- Au4InSn2Sb (Pmm2): r2SCAN+rVV10 ΔEf -0.1 eV per atom
- TiW3S4Se4 (P3m1): optB88-vdW (remark: doubtful: it includes the strain energy of another functional's geometry) ΔEf -0.8 eV per atom
- Rh3Cu7 (Cm): DFT-PBEsol ΔEf 0.1 eV per atom
- CuInSi2O6 (R3): DFT-PBEsol ΔEf -2.0 eV per atom
- PbGe2SSe2 (Imm2): r2SCAN+rVV10 (remark: doubtful: it includes the strain energy of another functional's geometry) ΔEf -0.3 eV per atom
- C6H4FN3 (Fdd2): r2SCAN+D3(BJ) ΔEf 0.1 eV per atom
- Sr2MnNbO6 (Fm-3m): DFT-r2SCAN ΔEf -3.0 eV per atom
- CdAs2 (cadmium diarsenide) (Pna21): DFT-r2SCAN ΔEf -0.1 eV per atom; vs measured: CdAs2 (I4122): formation enthalpy = -0.0607 eV/atom (298 K)
- YSe2 (yttrium diselenide) (P42/mnm): DFT-r2SCAN ΔEf -1.5 eV per atom
- TeP2O6F2 (P-3): SevenNet-l3i5+D3(BJ) (machine-learned potential) ΔEf -2.0 eV per atom
- Ga4Al3N2As5 (Imm2): DFT (LDA) (remark: doubtful: it includes the strain energy of another functional's geometry) ΔEf -0.4 eV per atom
- Fe4IrGa5 (P4/mmm): SevenNet-l3i5 (machine-learned potential) ΔEf -0.2 eV per atom